{"formula": "OH-terminated SiO2(101) (α-cristobalite, single silanols, 4.9 OH nm⁻²)", "case": "etch step (*O)Si(CH3)3 + HF(g) + H2O(g) → *OH + H2O(g) + SiF(CH3)3(g) (HF breaking the last Si-O back bond, with H2O as the proton's relay), computational cell spanning 1.63 nm² in the surface plane", "xc": "r2SCAN+rVV10", "remark": "not checked against measurements", "simultaneous adsorption energy of both reactant molecules (below zero when bound) [eV]": -1.50, "relative energy of the separated products (separated reactants = 0) [eV]": -0.16, "final-state energy relative to the separated reactants (products still adsorbed) [eV]": -1.37, "energy required to desorb both gaseous products [eV]": 1.20}
{"formula": "amorphous Si3N4 with 4.3 NH2 and 4.3 NH per nm²", "case": "etch step (*N)2(*NH)SiF + HF(g) + H2O(g) → (*N)2SiF2 + *NH2 + H2O(g) (HF breaking the Si-N back bond (to *NH), with H2O as the proton's relay), at the Si that starts bonded to F at 1.61, N at 1.70, N at 1.78 and N at 1.82 Å, whose 1.70 Å bond breaks, 1.16 nm² cell", "xc": "HSE06-D3(BJ)//r2SCAN+rVV10", "remark": "not checked against measurements; one patch of a glass that a learned potential made; one site of one small amorphous model; the surface is metastable, as it has a lower form", "simultaneous adsorption energy of both reactant molecules (below zero when bound) [eV]": -1.60}